Compound  Space group  Case  lab value  Functional  Remark  Result
CaNi4B  P6/mmm  (10-10) surface, no spin  -  r²SCAN  -  specific surface energy 1.9 J/m^2
N8ScZr6  Fm-3m  -  -  r²SCAN  -  cell volume per atom 12 Å³ per atom
Cu8O3Ti6  P-3  (10-11) surface plane  -  r²SCAN  -  electron work function 4.0 eV
CuHZr  P4/nmm  (1 1 0) surface plane  -  r²SCAN  -  specific surface energy 1.9 J/m^2
Fe3SiTi2  P6_3/mmc  -  -  r²SCAN  -  bulk modulus K 162 GPa
GdO12Sc2Y2Zr  Cm  -  -  r²SCAN  the magnetic order is undecided  total magnetic moment per atom 0.4 Bohr magnetons per atom
Bi9Ca4CdO30Sb  P3  -  -  HSEsol  -  cell volume per atom 14 Å³ per atom
Lu3HfN4  R-3m  (01-18) surface  -  r²SCAN  -  specific surface energy 1.4 J/m^2
Rb15Sc7Ir8O30  C2/m  (10-1) surface  -  r²SCAN  perhaps lowered by a distortion  specific surface energy 0.8 J/m^2
Hg10MgS8Se4Tc  P1  (0 0 1) surface plane  -  r2SCAN+rVV10  -  specific surface energy 0.3 J/m^2
VO2F  P21/c  -  -  r2SCAN+rVV10  -  total magnetic moment per atom 0.0 Bohr magnetons per atom
Al2AuRh  Cmme  -  -  r²SCAN  -  shear modulus 88 GPa; modulus of elasticity 226 GPa
CdClHO  R-3m  -  -  HSE  -  computed E_g 0.0 eV
V2W7N10  P4/mbm  -  -  r²SCAN  -  maximum on-site magnetic moment 0.74 μB; magnetization 0.00 T; abs(P(E_F)) 0.00 %; E(lowest non-FM order) − E(FM) -11.7 meV per magnetic atom
CdCl2  R-3m  -  formation enthalpy = -391.5 kJ/mol (298 K)  r2SCAN+rVV10  -  enthalpy of formation -1.4 eV/atom
InNi5Te2  I4/mmm  -  -  r²SCAN  -  fraction of the Wulff shape covered by the predominant {hkl} family 89 %; equilibrium morphology flatness 15.02; elongation of the equilibrium morphology 1
Ti3RuO8  Immm  -  -  r²SCAN  -  mass per unit volume 4.91 g/cm³; energy relative to the most stable decomposition products 46 meV per atom; E_coh per atom 6.34 eV/atom; DOS at E_F 0.05 per eV per atom
AgAuZn2  Fm-3m  -  -  r²SCAN  -  shear modulus 27 GPa; modulus of elasticity 74 GPa
BCo4Ge  Pnma  (1 0 0) surface plane  -  r²SCAN  -  specific surface energy 2.0 J/m^2
BGaP2  I-42d  -  -  r2SCAN+rVV10  -  cell volume per atom 15 Å³ per atom
B3GeO6  P2_1/c  -  -  r²SCAN  -  mass per unit volume 2.47 g/cm³; E_coh per atom 6.22 eV/atom
LaSi2N3Cl2  R32  -  -  DD-RSH-CAM with spin-orbit coupling  -  computed E_g 5.2 eV
AlCoMo4Ti2  R-3m  (10-11) surface plane  -  r²SCAN  -  specific surface energy 2.7 J/m^2
S5Sn4Sr  I4/m  -  -  r2SCAN+rVV10  -  mass per unit volume 4.81 g/cm³; energy relative to the most stable decomposition products 90 meV per atom; E_coh per atom 3.95 eV/atom